Calculated properties

Formula & Space group & Theory & Bulk elastic modulus [GPa] & experiment \\
\hline
ZrGeTe & P4/nmm & r2SCAN & 40 & - \\
Ba$_{7}$Ru$_{8}$O$_{24}$ & Pm-3m & r2SCAN & 177 & - \\
TiWB4 & Immm & r2SCAN & 306 & - \\
CuZnSe$_{2}$ & P3m1 & r2SCAN & 70 & - \\
Lu3YO6 & Ia-3 & r2SCAN & 161 & - \\
Ba$_{2}$Hf$_{2}$(O$_{2}$)F$_{10}$ & C2/m & r²SCAN+rVV10 & 56 & - \\
AgZnPS$_{4}$ & I-4 & r²SCAN+rVV10 & 43 & - \\
LiZr$_{3}$TaN$_{6}$ & C2 & PBEsol & 196 & - \\
NaLiB$_{2}$C$_{2}$ & P6$_{3}$/mmc & r2SCAN & 151 & - \\
Ba$_{3}$Ge & Cmcm & r²SCAN+rVV10 & 15 & - \\
MgPdAs & F-43m & PBEsol & 97 & - \\
Nd$_{2}$NiPdO$_{5}$ & P4$_{1}$ & r2SCAN & 155 & - \\
Cu5Zn4Al & P4/m & r2SCAN & 136 & - \\
FeO & P4$_{2}$/mmc & r²SCAN+U & 143 & FeO (wustite, Fm-3m): bulk modulus 152.3 GPa \\
Ba$_{5}$Nb$_{3}$O$_{11}$ & P4/mmm & r2SCAN & 135 & - \\
SnTe & P6$_{3}$mc & r²SCAN+rVV10 & 30 & SnTe (cubic, Fm-3m): bulk modulus 43.5 GPa (300 K) \\
KYCd$_{2}$Te$_{4}$ & P-3m1 & r²SCAN+rVV10 & 35 & - \\
K$_{2}$BaYSe$_{3}$I & P2$_{1}$/m & r2SCAN & 24 & - \\
ScZr2C3 & P-3m1 & r2SCAN & 202 & - \\
CdSb2 & I4122 & r²SCAN+rVV10 & 36 & - \\
MgTi$_{2}$N$_{3}$ & P-3m1 & r2SCAN & 240 & - \\
TbInF$_{4}$ & Cm & r2SCAN & 39 & - \\
Be12BC5 & P4/nmm & r2SCAN & 196 & - \\
TiTaC2 & P4/mmm & r2SCAN & 305 & - \\